First-principles data

When Cr2InGaO6 (space group Pm, #6) (in the unit cell of Mo2InGaO6) is calculated with PBEsol+DMFT, the largest lasting moment of a d shell in the paramagnet is 2.949 μB and the largest instantaneous moment of a d shell is 3.085 μB.
We ran HSE on ScNbS4 (space group P2/c, #13) and found that its volume is 20.2 Å³ per atom.
When 2H-NbS2 (under +6.75% shear between [1-100] and [0001]) is calculated with LDA, the density of states within about 0.2 eV of the Fermi level is 0.854 states/eV per atom, the energy relative to the unstrained cell is 5.463 meV/atom and the shear stress is 1.353 GPa.
When RuAu3 (space group P-6m2, #187) is calculated with GGA-PBEsol (remark: without LO-TO splitting), the highest zone-center phonon is 195 cm⁻¹.
When Ga2Al (space group P4/mmm, #123) is calculated with AM05, the volume is 17.6 Å³ per atom.
We ran rSCAN on Al2NP (space group P3m1, #156) and found that its formation energy is -0.85 eV per atom.
We ran GGA-PBEsol on K4GaI5 (space group I4, #79) and found that its volume is 41.2 Å³ per atom.
When Ga6ScAlO12 (space group R-3, #148) is calculated with GGA-PBEsol, the calculated band gap is 2.88 eV.
We ran HSE on K2Te (space group Fm-3m) (+4.5% uniaxial strain along [001]) and found that its calculated smallest direct gap is 2.865 eV, its energy relative to the unstrained cell is 5.445 meV/atom and its uniaxial stress, positive in tension is 0.879 GPa.
We ran MACE-MPA-0 (machine-learned potential) on TaNbRuCu (space group P2/m, #10) and found that its bulk modulus is 179 GPa.
When Co2FeAl (space group Fm-3m) (+1.5% uniaxial strain along [111], other dimensions held) is calculated with HSE, the calculated band gap is 0.00 eV.
When NiCuSn (space group I4/mmm, #139) is calculated with r²SCAN (remark: doubtful: it includes the strain energy of another functional's geometry), the formation energy is -0.06 eV per atom.